{"formula": "initially clean, siloxane-terminated α-quartz SiO₂(0001) surface after adsorption of 4.9 HCl molecules per nm²", "case": "removal of one surface atom as H2O(g), periodic surface cell, 1.44 nm² in area", "xc": "HSE06//r2SCAN+rVV10", "remark": "not checked against measurements; a rebuilt layer, which a real surface needn't reach; an upper bound", "ΔE_rem (minimum over sites found, any ligands supplied by the surface) [eV]": 0.74}
{"formula": "the gas-phase abstraction In(CH3)3 + CH3 → In(CH2)(CH3)2 + CH4", "xc": "CCSD(T)//ωB97X-D3(BJ)", "remark": "the same calculation in ωB97M-V missed its lab check on activation energies; its basis overbinds saddles with such heavy atoms, so the barrier is probably too low", "activation enthalpy at 298 K relative to the separated reactants on the doublet surface [kJ mol⁻¹]": 49.8}
{"formula": "a free-standing (0001) film of 4 cation layers cut from wurtzite (P63mc) ZnO", "case": "2×2 cell, with 1 × (O²⁻ added on the positive face and O²⁻ taken off on the negative face) per 36 Å² cell", "xc": "one-shot HSE06 on r2SCAN+rVV10 orbitals and geometries", "remark": "not checked against measurements; the k-mesh can miss a band edge", "electron affinity from the bulk CBM at the positive polar surface [eV]": 5.22, "bulk-based EA of the negatively polarized surface [eV]": 5.26}
{"formula": "clean Si(001)-2×1, with one P atom just under the site", "case": "reaction SiH4(g) → SiH3* + H* (dissociative adsorption) at the two atoms of one dimer (bare Si and bare Si), 2.36 nm² cell", "xc": "transition-state theory on RPBE//r2SCAN+rVV10", "remark": "r2SCAN+rVV10 missed its lab check on barriers", "log10 of the number of barrier crossings per second per free site from the gas at 1 Torr, 400 °C": -0.7, "log10 of the number of barrier crossings per second per free site from the gas at 1 Torr, 600 °C": 0.1, "log10 of the number of barrier crossings per second per free site from the gas at 1 Torr, 800 °C": 0.7, "log10 of the number of barrier crossings per second per free site from the gas at 1 Torr, 1000 °C": 1.1}
{"formula": "Ru(tmm)(CO)2 adsorbed on Ru(10-15)", "case": "tmm: trimethylenemethane", "xc": "RPBE//rev-vdW-DF2", "remark": "the same calculation in rev-vdW-DF2 missed its lab check", "energy of formation from Ru(s), CH₄(g), H₂O(g) and H₂(g) [eV]": 6.54}
{"formula": "cubic copper (Cu)", "sg": "Fm-3m", "case": "Mn_Cu + N_i defect complex, 4.05 Å pair in a 108-site cell, 1 host atom common to both first shells, N–Cu coordination number 6", "xc": "DFT-r2SCAN", "relaxation volume change ΔV_rel on pairing [Å^3]": -0.1, "largest displacement among the host lattice atoms [Å]": 0.14, "Bader charge on Mn [e]": 0.72, "closest Mn-Cu contact [Å]": 2.51, "Mn off-site displacement [Å]": 0.03, "Bader charge on N [e]": -1.21}
{"formula": "gas-phase DI process e⁻ + GaCl(OH)₂ → 2e⁻ + GaCl(OH)⁺ + OH", "xc": "ωB97M-V//ωB97X-D3(BJ)", "remark": "not checked against measurements", "thermodynamic threshold energy at 0 K [eV]": 12.20}
{"formula": "low-density a-InGaZnO₄ model with ρ = 4.75 g·cm⁻³", "case": "Zn atom (bonded to 4 O; 2.75 Å from the defect) at an O vacancy holding one H (charge -1; as H on metal; the missing O was bonded to 1 In and 2 Ga; nearest metals Ga at 1.6 Å, Ga at 1.8 Å, In at 2.3 Å, Zn at 3.2 Å and Zn at 3.2 Å)", "xc": "DFT-r2SCAN", "remark": "not checked against measurements; a learned potential made the glass; metals trap two of the electrons, and in HSE06 such forms are almost never as stable as charge +1; without the cell's charged background, about 0.2 eV higher per unit of positive charge; with the core hole its sign may differ", "initial-state zinc 1s core-electron binding energy minus its mean value in the film without defects [eV]": 0.04, "initial-state chemical shift of the Zn 1s XPS binding energy from the same atom's defect-free value [eV]": -0.04}